gaseous W(O)H⁺, triplet, cation of: hydridooxotungsten; ωB97X-D3(BJ); harmonic vibrational wavenumber (mode 1 of 3, in increasing order) 680 cm^-1; harmonic vibrational wavenumber (mode 2 of 3, in increasing order) 1174 cm^-1; harmonic vibrational wavenumber (mode 3 of 3, in increasing order) 2113 cm^-1
gaseous BH(NMe3), name: hydrido(trimethylamine)boron; PBE0-D3(BJ)//ωB97X-D3(BJ) (remark: not checked against measurements; a ground state's spin is unsure); first vertical ionization energy 5.91 eV; adiabatic ionization energy 5.46 eV